Simulation summary

| Crystal | System | Theory | Remark | Result |
|---|---|---|---|---|
| the reaction SiH3CH2CHCH2* → CH2CHCH2* + SiH3* on Ni/Si-terminated NiSi(111) | - | harmonic transition-state theory on rev-vdW-DF2 | this method missed its lab check on barriers; a much lower path may exist | log10 of the forward rate constant in s⁻¹ (200 °C) -2.6; log10 of the forward rate constant in s⁻¹ (300 °C) 0.3; log10 of the forward rate constant in s⁻¹ (400 °C) 2.3; log10 of the backward rate constant in s⁻¹ (300 °C, per site at unit coverages) -8.7; log10 of the reaction probability per collision from the gas (300 °C) -3.6 |
| step in which adsorbed BH3 and adsorbed F react to give adsorbed BH2 and adsorbed HF on Ir(211) | - | RPBE//rev-vdW-DF2 | an earlier saddle may be higher | activation barrier from the separately adsorbed reactants 0.58 eV |
| AlH2Cp adsorbed on Al/Rh-terminated RhAl(110) | - | r2SCAN+rVV10//rev-vdW-DF2 | the same calculation in rev-vdW-DF2 missed its lab check; some starts fell apart, so it may be short-lived | formation energy (against AlH2Cp(g)) -3.82 eV; formation energy (against Al(s), CH4(g) and H2(g)) 3.59 eV |
| two-atom system of uncharged As and Os in free space | lowest-energy state found, separate α and β spatial orbitals | scalar-relativistic r2SCAN | - | expectation value of S² (0.35 Å apart) 0.77; expectation value of S² (0.4 Å apart) 3.75; expectation value of S² (0.45 Å apart) 3.75; expectation value of S² (0.5 Å apart) 0.77; expectation value of S² (0.6 Å apart) 0.76; expectation value of S² (0.7 Å apart) 0.76 |
| polar orthorhombic Hf0.5Zr0.5O2 (space group 29) with cation-site Gd at 6.25% and compensating O vacancies on 1.56% of the O sublattice | polar-phase (001) in-plane lattice, ε∥ = -3%, this phase in its lowest-energy epitaxial orientation, single quasirandom Hf15Zr15Gd2O63 supercell | r2SCAN | not checked against measurements; 4f levels left out | calculated band gap (counting any defect levels) 3.9 eV |
| gaseous SiCl3(OH) | - | PBE0-D3(BJ) | - | dipole moment 1.58 D; HOMO energy -9.34 eV; calculated HOMO-LUMO gap 8.69 eV; zero-point energy 51.9 kJ/mol; standard entropy at 298 K 352 J/(mol K); harmonic wavenumber of the strongest infrared band 611 cm-1 |
| low-density a-InGaZnO4 model with ρ = 5.24 g·cm⁻³ | O atom (bonded to 1 In and 2 Zn; 3.82 Å from the defect) at interstitial H (charge +1; as a hydroxyl; nearest metals Zn at 2.5 Å, Zn at 2.6 Å, Zn at 2.6 Å, In at 2.7 Å and In at 3.2 Å) | HSE06 on r2SCAN geometries | such values missed their lab check; a learned potential made the glass; includes a lasting rearrangement of the glass | quadrupole coupling C_Q of ¹⁷O 5.16 MHz |
| alpha-alumina | Ru on the Al site (Ru(Al)), at the chemical-potential limit giving the lowest formation energy, Δμ(Ru) = 0 eV, Δμ(Al) = -5.57 eV (elemental references) | r2SCAN with HSE06 band edges | not converged with the cell's size; an unsure finite-size correction; not checked against measurements | formation energy with Fermi level at valence band top (charge +3) -3.26 eV |
| bare Pt(111) | C atom (in CO; bonded to O, and to 3 Pt of the surface) of the adsorbed product of the step Mo(CO)6 → Mo(CO)5* + CO*, coverage 0.94 per nm² | PBEsol ΔSCF on r2SCAN+rVV10 geometries | its lab check passed, but had no case like this; the program warned about the relaxation's electronic state; the product may have lower forms | core-level C 1s binding energy (from the Fermi level, calibrated to one measured line) 285.85 eV |
| a-InGaO (In:Ga = 2:1) | In atom (neighbours O at 2.09, 2.13, 2.14, 2.18, 2.25 and 2.50 Å; nearest metal Ga at 3.04 Å; 3.87 Å from the defect) at an O vacancy (charge +1; the missing O was bonded to 1 In and 2 Ga; nearest metals Ga at 1.8 Å, Ga at 2.1 Å, In at 2.3 Å, In at 3.1 Å and In at 3.5 Å) | r2SCAN | a learned potential made the glass; it may ionize in a larger cell; this form is never the stable one in HSE06 | net s spin on the atom (in its PAW sphere) 0.002 electrons; net p spin on the atom (in its PAW sphere) -0.001 electrons; net d spin on the atom (in its PAW sphere) 0.000 electrons |
| thermal ALD of RuSi on Ru/Si-terminated CsCl-type RuSi(110) from Ru(dmbd)(CO)3, then SiH3N(CH3)2 | doses: 10 Pa for 2 s then 100 Pa for 10 s, with 5 s purges, dmbd: 2,3-dimethylbutadiene | a mean-field microkinetic model on RPBE//rev-vdW-DF2 (worse than guessing on published processes) | this model missed its lab check; growth from the precursor alone may be false; the model has no sink for the precursor's carbon, so any that stays limits growth; no growth of RuSi, with solid C favoured; that may be false, as this functional puts deposition too far uphill; not yet steady | net Ru growth per cycle (200 °C) 0.00 atoms/nm²; net Si growth per cycle (200 °C) 0.00 atoms/nm² |
| In2O3 with an amorphous structure | O atom (bonded to 3 In at 2.08 to 2.38 Å), pristine structure from quench run 4 | HSE06 on r2SCAN geometries | such values missed their lab check; a learned potential made the glass | quadrupole coupling C_Q of ¹⁷O 4.15 MHz |
| two-atom system of uncharged As and Re in free space | lowest-energy state found, separate α and β spatial orbitals | scalar-relativistic r2SCAN | - | expectation value of S² (0.35 Å apart) 0.00; expectation value of S² (0.4 Å apart) 2.00; expectation value of S² (0.45 Å apart) 2.02; expectation value of S² (0.5 Å apart) 0.00; expectation value of S² (0.6 Å apart) 0.00; expectation value of S² (0.7 Å apart) 0.00 |
| bare Mo(110) | acetylacetone (enol) adsorbed, 1.12 nm² cell | optB88-vdW//r2SCAN+rVV10 | not checked against measurements | molecular adsorption energy (negative if bound) -2.43 eV |
| non-polar orthorhombic (Pbcn) HfO2 with Sc on 6.25% of the cation sites, compensating vacancies on 1.56% of the O sites and uncompensated vacancies on 1.56% of the O sites | stress-free, one quasi-random Hf30Sc2O62 cell | HSE06 on r2SCAN+rVV10 geometries | not checked against measurements | highest filled level relative to the polar Pca21 phase's (aligned at the anions) -0.12 eV; lowest empty level relative to the polar Pca21 phase's (aligned at the anions) -0.25 eV |
| adsorbed cyclo[C(C(C)(CH2))CHCC(C)CHCH] on the Ru(10-11) surface | - | r2SCAN+rVV10//rev-vdW-DF2 | the same calculation in rev-vdW-DF2 missed its lab check | formation energy (against CH4(g) and H2(g)) 10.36 eV |